Relaxed structures from a DFT study of one B atom on free-standing monolayer h-BN with a four-atom hole (one N and its three neighbours) whose 6 rim atoms each carry one H

They can include metastable forms, forms that only their symmetry keeps from distorting, and reference structures, such as a clean host or a free molecule. Many lattices were held, and may come from another functional. Learned potentials proposed many of the starting structures, and made any amorphous part.

A sheet (34 B, 6 H and 35 N atoms, net moment 1 μB), relaxed in r2SCAN+rVV10:
75
Lattice="14.9898 0 0 -7.4949 12.9816 0 0 0 14" pbc="T T F"
H 1.264 1.359 5.444
H 13.694 1.255 5.879
N 1.252 2.266 5.885
N -1.268 2.242 6.088
B -0.011 2.928 6.082
B 2.514 2.904 6.203
N 2.503 4.343 6.342
N 3.734 2.172 6.422
N -0.002 4.344 6.35
B 1.251 5.059 6.387
B 4.991 2.889 6.499
B 12.488 2.88 6.462
N 5 4.333 6.494
B -1.252 5.049 6.499
B 3.75 5.054 6.476
N 1.247 6.495 6.503
B 6.25 0.717 6.624
N 6.242 2.163 6.604
B 7.494 2.879 6.647
N 12.491 4.323 6.56
B 6.247 5.047 6.633
N -1.252 6.488 6.588
N 3.747 6.492 6.584
B -0.003 7.21 6.568
B 2.495 7.21 6.584
N -0.006 8.65 6.619
H 7.93 11.283 6.635
B 0 11.536 6.642
N 0.005 12.977 6.613
B 8.745 0.715 6.677
N 11.265 2.142 6.713
N 8.749 2.158 6.685
B 10.005 2.87 6.695
N 7.496 4.324 6.662
N 9.997 4.316 6.69
B 8.744 5.04 6.715
B 11.245 5.039 6.678
N 11.243 6.481 6.741
B -2.499 7.203 6.688
B 4.99 7.205 6.734
N -2.499 8.646 6.721
N 2.49 8.647 6.676
B -1.251 9.371 6.669
B 1.243 9.37 6.653
N -6.19 10.786 6.735
N -1.248 10.813 6.667
N 1.243 10.811 6.672
N -2.484 12.976 6.701
N 6.243 6.488 6.751
N 8.74 6.486 6.791
B 9.994 7.198 6.806
N 9.993 8.642 6.847
B -3.743 9.36 6.805
B 3.728 9.36 6.847
B -2.483 11.546 6.75
B 2.484 11.53 6.799
N 2.492 12.972 6.788
B 7.488 7.209 6.854
N 4.979 8.638 6.897
B 8.738 9.354 6.869
N -3.731 10.807 6.861
N 3.715 10.797 6.949
B -4.978 11.488 6.884
H 1.628 0.456 7.006
B 11.229 0.71 6.951
B 3.816 0.806 6.954
N 7.48 8.656 7.008
B 6.207 9.341 7.177
N -4.986 12.942 7.151
B 4.913 11.497 7.333
N 4.884 12.93 7.367
N 6.089 10.716 7.598
H 13.202 0.455 7.659
H 6.87 11.152 8.064
B 3.046 0.459 8.556

A sheet (34 B, 6 H and 35 N atoms, net moment 1 μB), relaxed in r2SCAN+rVV10:
75
Lattice="14.9898 0 0 -7.4949 12.9816 0 0 0 14" pbc="T T F"
H -0.44 2.119 4.858
N -0.737 2.492 5.752
H 1.62 1.578 6.226
B 13.039 2.204 6.319
B 0.252 3.104 6.645
N 1.506 2.439 6.738
N 0.015 4.331 7.385
B 2.606 2.945 7.496
B 12.279 2.833 7.646
H 7.937 11.214 7.593
B -1.277 4.988 7.661
H 1.666 0.431 7.792
N 3.766 2.151 7.826
N 12.439 4.282 7.799
B 1.245 5.034 7.771
N -6.197 10.739 7.83
N -4.951 12.915 7.79
B 3.752 0.699 7.88
N 2.51 4.333 7.863
N -1.267 6.425 7.91
B -4.981 11.486 7.872
N 1.229 6.451 8.042
B -0.025 7.164 8.025
N -3.741 10.771 8.025
B 4.991 2.862 8.125
B 3.738 5.034 8.15
B 11.22 5.014 8.112
N 11.226 6.453 8.149
B -2.51 7.158 8.053
N -2.508 8.603 8.098
B -3.755 9.33 8.098
B -1.266 9.333 8.138
B 8.728 9.341 8.144
B -2.505 11.505 8.089
N -2.506 12.953 8.059
B 6.228 0.692 8.222
N 4.982 4.305 8.229
B 2.471 7.174 8.233
B 9.979 7.179 8.242
N -0.023 8.605 8.155
N 9.981 8.618 8.183
N -1.264 10.779 8.18
N 6.226 2.136 8.281
N 11.209 2.141 8.337
N 9.973 4.303 8.307
N 3.726 6.465 8.289
N 8.724 6.47 8.333
N 2.467 8.613 8.346
B 1.22 9.333 8.287
B -0.024 11.504 8.286
N -0.026 12.949 8.331
B 8.713 0.692 8.436
B 7.471 2.86 8.404
B 9.964 2.862 8.411
N 7.475 4.304 8.407
B 6.228 5.027 8.361
B 8.725 5.026 8.362
N 6.227 6.47 8.413
B 4.973 7.186 8.397
B 7.477 7.199 8.39
N 7.476 8.649 8.394
N 1.217 10.777 8.355
B 11.203 0.7 8.489
N 8.715 2.138 8.483
N 4.966 8.623 8.485
B 3.711 9.339 8.472
N 3.7 10.78 8.54
B 2.459 11.505 8.463
N 2.46 12.95 8.485
B 6.216 9.345 8.593
H 13.275 0.471 8.745
B 4.938 11.504 8.713
N 4.916 12.936 8.665
N 6.139 10.747 8.882
H 6.986 11.228 9.142

A sheet (34 B, 6 H and 35 N atoms, net moment 1 μB), relaxed in r2SCAN+rVV10:
75
Lattice="14.9898 0 0 -7.4949 12.9816 0 0 0 14" pbc="T T F"
H 1.249 1.336 5.46
N 1.236 2.306 5.733
H 13.69 1.28 5.76
B -0.022 2.96 5.935
N -1.278 2.27 5.958
B 2.492 2.931 6.046
N 3.726 2.187 6.228
N -0.016 4.379 6.188
N 2.492 4.368 6.201
B 1.238 5.087 6.234
B 4.981 2.908 6.311
B 12.479 2.909 6.318
B -1.265 5.081 6.343
B 3.738 5.078 6.339
N 1.236 6.523 6.344
N 4.994 0.025 6.444
N 7.487 0.023 6.396
B 6.238 0.745 6.384
N 6.235 2.19 6.374
N -2.512 4.354 6.412
N 4.988 4.354 6.359
N -1.266 6.52 6.436
N 3.737 6.517 6.447
B -0.015 7.238 6.402
B 2.485 7.236 6.427
N -0.016 8.678 6.435
B -0.011 11.562 6.421
B 8.733 0.742 6.476
B 3.746 0.757 6.475
N 8.738 2.186 6.498
B 7.486 2.907 6.457
B 9.994 2.898 6.536
N 7.485 4.351 6.521
B 6.233 5.07 6.507
B 11.234 5.068 6.549
N 2.481 8.674 6.5
B -1.261 9.399 6.496
B 1.233 9.398 6.457
N -1.254 10.839 6.458
N 1.233 10.838 6.458
N 9.974 0.018 6.596
N 11.251 2.171 6.559
N 9.985 4.346 6.556
B 8.734 5.067 6.602
N -3.759 6.511 6.64
B -2.509 7.235 6.564
B 4.978 7.23 6.618
N -2.51 8.675 6.598
H 7.917 11.23 6.614
B -2.493 11.563 6.561
B 2.471 11.557 6.601
N 6.231 6.511 6.654
N 8.73 6.513 6.733
B 3.716 9.387 6.688
N 2.56 0.023 6.793
B 11.213 0.737 6.789
B 7.473 7.225 6.805
B 9.986 7.223 6.766
N 4.967 8.663 6.78
B -3.739 9.404 6.766
N -3.711 10.833 6.79
N 3.698 10.824 6.774
N -5.003 8.672 6.888
N 7.466 8.671 7.025
B 8.733 9.339 7.001
H 1.759 0.561 7.09
B 6.176 9.368 7.13
N -6.249 10.84 7.082
B -4.894 11.597 7.121
B 4.881 11.522 7.201
N 4.855 12.956 7.23
H 13.169 0.473 7.546
N 6.044 10.745 7.521
H 6.761 11.17 8.105
B -6.041 11.317 8.54

A sheet (34 B, 6 H and 35 N atoms, net moment 1 μB), relaxed in r2SCAN+rVV10:
75
Lattice="14.9898 0 0 -7.4949 12.9816 0 0 0 14" pbc="T T F"
H 1.253 1.495 5.705
H 13.772 1.373 6.027
N 1.267 2.393 6.166
B 5.741 12.43 6.154
N -1.245 2.34 6.374
B 0.01 3.022 6.451
B 2.518 2.95 6.606
H 7.974 11.251 6.691
N 3.748 2.181 6.76
B 12.52 2.926 6.808
B 3.757 0.732 6.893
B 4.999 2.894 6.94
N 0.014 4.391 6.894
N 2.515 4.361 6.932
N 5.013 0.009 6.999
H 1.678 0.445 7.046
B 6.259 0.728 7.03
N 6.257 2.172 7.01
N 11.283 2.158 7.02
B 1.267 5.084 7.018
N -6.183 10.777 7.02
B -4.964 11.519 7.043
N -4.938 12.942 6.968
N 7.513 0.007 7.123
B 8.759 0.726 7.138
N 8.767 2.167 7.1
B 7.507 2.891 7.088
B 10.017 2.89 7.088
N -2.485 4.35 7.051
N 5.009 4.336 7.063
N 10.01 4.33 7.149
B -1.236 5.079 7.07
B 3.76 5.061 7.106
B -2.482 11.549 7.135
N 10.02 0.003 7.239
B 11.237 0.744 7.221
N 7.509 4.331 7.159
B 6.256 5.052 7.195
B 8.757 5.053 7.214
B 11.258 5.059 7.185
N 1.26 6.506 7.238
N -3.717 10.811 7.169
N -1.234 10.829 7.232
B 0.011 11.547 7.226
N -3.735 6.494 7.304
N -1.238 6.506 7.252
N 3.757 6.492 7.296
N 8.754 6.493 7.32
B -2.487 7.22 7.303
B 0.011 7.224 7.286
B 2.507 7.214 7.335
B 10.005 7.216 7.343
N -4.984 8.655 7.349
N -2.485 8.66 7.316
N 0.007 8.665 7.346
B -3.733 9.376 7.276
B -1.24 9.386 7.302
B 8.751 9.376 7.299
N 1.255 10.826 7.341
N 6.256 6.489 7.356
B 5.003 7.207 7.405
B 7.503 7.217 7.402
N 2.496 8.65 7.449
B 1.254 9.38 7.385
B 2.504 11.532 7.385
N 7.501 8.664 7.511
N 5.043 12.979 7.474
N 4.994 8.64 7.571
B 3.739 9.359 7.552
N 3.718 10.8 7.572
B 4.99 11.46 7.631
B 6.244 9.346 7.73
H 13.181 0.575 8.023
N 6.151 10.745 8.089
H 7.009 11.233 8.295

A sheet (34 B, 6 H and 35 N atoms, net moment 1 μB), relaxed in r2SCAN+rVV10:
75
Lattice="14.9898 0 0 -7.4949 12.9816 0 0 0 14" pbc="T T F"
H 1.332 1.893 5.566
H 13.791 1.228 6.624
N 1.269 2.157 6.554
N -1.25 2.231 6.758
B -0.025 2.921 6.769
B 2.557 2.898 6.899
H 7.976 11.321 6.929
B 3.753 0.69 7.031
N 3.765 2.156 7.002
N 0.014 4.327 6.99
B 6.263 0.704 7.145
B 5.02 2.873 7.135
B 12.494 2.868 7.107
N 2.517 4.316 7.052
B -1.247 5.042 7.112
B 1.265 5.045 7.065
N -6.177 10.779 7.101
B -4.967 11.535 7.103
B -2.478 11.523 7.128
N -4.982 12.972 7.079
N -2.478 12.967 7.061
N 6.265 2.151 7.184
N -2.488 4.314 7.168
N 5.014 4.315 7.215
B 3.771 5.039 7.196
N -1.24 6.477 7.181
N 1.262 6.473 7.176
B -2.49 7.201 7.239
B 0.009 7.198 7.193
N -2.487 8.639 7.221
N 0.01 8.635 7.23
B -3.737 9.366 7.227
B -1.239 9.36 7.208
N -3.719 10.804 7.15
N -1.23 10.801 7.181
B 0.014 11.522 7.238
N 0.016 12.966 7.224
B 1.242 0.737 7.316
B 8.759 0.702 7.33
N 8.765 2.147 7.333
B 7.516 2.87 7.279
B 10.02 2.862 7.343
N 7.511 4.314 7.321
N 10.011 4.309 7.315
B 6.265 5.039 7.32
B 8.76 5.038 7.343
B 11.254 5.037 7.276
N -3.736 6.478 7.3
N 3.759 6.472 7.299
B 2.51 7.195 7.281
B 10.005 7.206 7.35
N -4.985 8.644 7.325
B 1.257 9.356 7.31
B 8.749 9.374 7.329
N 1.255 10.797 7.332
N 11.277 2.133 7.37
N 6.259 6.478 7.42
N 8.755 6.483 7.382
B 5.007 7.196 7.424
N 2.502 8.628 7.371
B 7.506 7.214 7.453
N 7.5 8.66 7.543
B 3.743 9.347 7.535
B 2.496 11.516 7.482
N 2.503 12.96 7.466
B 11.248 0.696 7.616
N 4.993 8.625 7.57
N 3.724 10.782 7.638
B 6.237 9.347 7.76
B 4.942 11.488 7.958
N 4.904 12.921 8.011
N 6.136 10.724 8.148
H 13.256 0.417 8.254
H 0.789 0.851 8.434
H 6.973 11.216 8.422

A sheet (34 B, 6 H and 35 N atoms, net moment 1 μB), relaxed in r2SCAN+rVV10:
75
Lattice="14.9898 0 0 -7.4949 12.9816 0 0 0 14" pbc="T T F"
H 1.129 2.113 5.734
H 8.057 11.294 6.12
N -6.125 10.755 6.392
H 13.315 0.329 6.654
B 8.766 9.362 6.681
B -4.948 11.52 6.651
N 1.215 2.15 6.759
N -4.978 8.636 6.826
B -3.73 9.361 6.832
N -3.708 10.796 6.792
N -4.987 12.947 6.808
B 3.737 0.679 6.889
B 2.542 2.889 6.939
N 8.754 6.48 6.943
B 7.508 7.212 6.924
B 10.003 7.204 6.925
N -2.484 8.641 6.918
N 7.507 8.655 6.859
B -2.479 11.523 6.893
N 4.941 12.902 6.934
N -2.488 12.968 6.899
B 6.251 0.705 6.999
N 3.747 2.145 6.975
N 6.255 2.151 7.03
B 5.009 2.869 7.011
N 0.006 4.346 7.002
N 2.508 4.312 6.974
N 5.007 4.312 7.01
N 7.506 4.315 7.035
B 3.767 5.039 6.992
B 6.261 5.039 7.007
B 8.755 5.04 7.025
B 1.26 5.051 6.961
N -3.739 6.482 6.987
N -1.243 6.49 7.005
N 1.258 6.479 6.965
N 3.757 6.473 6.985
N 6.259 6.479 6.976
B -2.493 7.207 6.972
B 0.007 7.205 6.983
B 2.508 7.197 6.992
B 5.008 7.198 6.981
N 0.008 8.64 6.992
N 2.498 8.629 7.036
N 4.999 8.631 7.008
B -1.24 9.364 6.96
B 1.254 9.36 7.031
B 6.254 9.36 7.036
N -1.235 10.803 6.97
B 0.005 11.526 7.035
B 8.751 0.707 7.118
B 11.254 0.7 7.098
N 8.759 2.152 7.108
B 7.509 2.872 7.061
B 10.013 2.871 7.142
N -2.491 4.333 7.141
N 10.004 4.316 7.095
B 11.246 5.046 7.071
B -1.253 5.061 7.064
B 3.745 9.346 7.063
N 1.247 10.8 7.063
N 3.717 10.777 7.106
B 2.491 11.52 7.099
B 4.96 11.489 7.099
N 0.005 12.969 7.062
N 2.5 12.966 7.144
B 1.209 0.611 7.162
N 11.271 2.15 7.211
B -0.021 2.936 7.155
N 6.175 10.767 7.239
B 12.501 2.901 7.319
H 7.005 11.306 7.431
N -1.201 2.293 7.551
H 13.862 1.328 7.83
H 0.742 0.426 8.266

A sheet (33 B, 6 H and 35 N atoms), relaxed in r2SCAN+rVV10:
74
Lattice="14.9898 0 0 -7.4949 12.9816 0 0 0 14" pbc="T T F"
H 1.28 1.387 5.69
H 13.718 1.28 6.101
N 1.27 2.32 6.071
B 0.01 2.953 6.335
N -1.245 2.257 6.351
B 2.526 2.917 6.451
N 3.757 2.162 6.625
B 12.512 2.884 6.749
N 2.523 4.343 6.688
N 0.018 4.354 6.665
B 1.271 5.062 6.74
B 3.772 0.72 6.795
B 6.27 0.715 6.843
N 6.265 2.159 6.844
B 5.011 2.88 6.767
B 3.769 5.049 6.85
B -1.232 5.053 6.83
H 7.959 11.271 6.849
N -2.472 12.976 6.823
B 7.517 2.877 6.939
N -2.478 4.324 6.874
N 5.018 4.324 6.851
N -1.23 6.488 6.946
N 1.269 6.493 6.896
B 0.018 7.209 6.945
B -2.469 11.532 6.926
N 0.024 12.975 6.912
B 8.767 0.712 6.989
N 11.288 2.141 6.999
N 8.771 2.155 6.985
B 10.028 2.868 6.998
N 7.516 4.319 6.997
N 10.018 4.314 7.01
B 6.265 5.041 6.996
B 11.266 5.039 7.003
N 3.766 6.484 6.994
B -2.478 7.203 7.027
B 2.517 7.206 6.992
N -2.476 8.642 7.033
N 0.018 8.648 6.992
B -1.23 9.369 6.992
B 1.265 9.368 7.039
N -6.169 10.78 7.025
N -3.706 10.798 6.996
N -1.224 10.811 6.952
N 1.265 10.809 7.039
B -4.949 11.516 6.999
B 0.022 11.533 6.959
N -4.921 12.941 6.975
B 8.766 5.039 7.055
N -3.726 6.479 7.078
N 6.263 6.48 7.139
N 8.761 6.482 7.149
B 5.011 7.199 7.139
B 10.014 7.2 7.148
N 2.511 8.643 7.088
B -3.724 9.36 7.064
N 2.514 12.971 7.12
H 1.718 0.46 7.154
B 7.51 7.208 7.225
N -4.975 8.641 7.169
B 3.75 9.356 7.247
B 8.761 9.361 7.2
B 2.507 11.528 7.16
B 11.256 0.71 7.25
N 4.999 8.631 7.3
N 3.736 10.795 7.325
N 7.504 8.653 7.369
B 6.234 9.341 7.541
B 4.945 11.502 7.661
N 4.918 12.937 7.652
H 13.248 0.467 7.898
N 6.123 10.726 7.924
H 6.934 11.182 8.31
